Simulation summary

formula; space group; case; theory; result
Zr₄HfC₅; I4/mmm, no. 139; (110) surface plane, t_film = 7.0 Å; PBEsol; work function 3.90 eV
HfZrSi2C4; P3m1; -; PBEsol; volume 13.1 Å³/atom